Simulation summary

[Mg(NO₃)(H₂O)₅]⁺(aq), octahedral, singlet, ligand bound by 1 O; ligand, in any protonation state: nitrate | ωB97M-V/SMD//B3LYP-D4 with no outer waters | Wiberg bond order of the Mg–O bond to the ligand: 0.10 | minimum Mg–water Wiberg bond order: 0.09 | highest Wiberg bond index (WBI) between Mg and a coordinated water molecule: 0.10